Task: estimate the TM result for Cu3Ag2Ni [P2/m] (remark: doubtful: the cell isn't fully relaxed).
Answer: volume 13.0 Å³/atom

Task: estimate the HSE06 result for Bi2ZnCuY2O2 [P-4m2].
Answer: formation energy -1.72 eV/atom

Task: estimate the PET-OMat-S (machine-learned potential) result for Cu2Fe2Co [P2/m].
Answer: elastic Debye temperature 399.9 K

Q: What does r2SCAN give for SnGaTi4 [C2/m]?
A: The volume is 17.2 Å³/atom.

Task: estimate the r2SCAN result for RhLuF6 [R-3] (remark: doubtful: two programs disagree under PBEsol).
Answer: lowest optical phonon at the zone centre (negative if imaginary) 123.0 cm⁻¹ and birefringence (extraordinary less ordinary index) 0.043

Q: What does MACE-MPA-0+D3(BJ) (machine-learned potential) give for In2Cu2SO3 [Cm] (remark: doubtful: the cells may differ in a second way, such as a distortion that only some of them made, so their differences needn't come from the stated change)?
A: The shear modulus (Hill average) is 27.95 GPa, the Young's modulus (Hill average) is 76.03 GPa, the highest zone-centre vibration of the computed cell is 583.5 cm⁻¹ and the energy of mixing from CuInO2 and CuInS2 in the R-3m structure is 65.16 meV/atom.

Q: What does r2SCAN give for Sn2Ge5Si [R3m]?
A: The lowest optical phonon at the zone centre (negative if imaginary) is 35.56 cm⁻¹.

Q: What does HSE06 give for AlHfNi6 [P-6m2]?
A: The density of states within about 0.2 eV of the Fermi level is 0.223 states/eV per atom, the shear modulus (Hill average) is 71.05 GPa, the Young's modulus (Hill average) is 189.7 GPa, the elastic constant C11 is 293.5 GPa, the elastic constant C12 is 141.2 GPa and the elastic constant C13 is 129.7 GPa.

Q: What does AM05 give for ZnMg2Ba3 [P4/mmm]?
A: The formation energy is -0.04 eV/atom.

Q: What does PET-OMAD-S (machine-learned potential) give for VTa3C2 [Pm]?
A: The bulk modulus is 228 GPa.

Task: estimate the HSE06+D3(BJ) result for Hf2GeS4Se2 [Cm].
Answer: calculated smallest direct gap 1.227 eV

Task: estimate the r2SCAN result for Sn2Cu2Eu [C2/m] (on the lattice of CaCu2Sn2).
Answer: spin polarisation near the Fermi level 62.19 % and largest spin moment on one atom 6.830 μB

Task: estimate the r2SCAN result for TaNbMn [Imma].
Answer: density of states within about 0.2 eV of the Fermi level 0.726 states/eV per atom, spin polarisation near the Fermi level 46.86 % and largest spin moment on one atom 2.249 μB

Q: What does PBEsol0 give for Al3GaAsSb3 [R3m] (-1.5% uniaxial strain along [1-100])?
A: The calculated band gap is 1.45 eV.

Q: What does r2SCAN give for PdGa [P213] (on the lattice of PdAl)?
A: The resistivity at 300 K is 13.4 μΩ cm.

Q: What does r2SCAN give for Ga7As6Sb [R3m] (on the lattice of In7As6Sb)?
A: The mean distance to the nearest neighbour is 2.642 Å and the mean distance from the Ga site to its 4 nearest neighbours is 2.675 Å.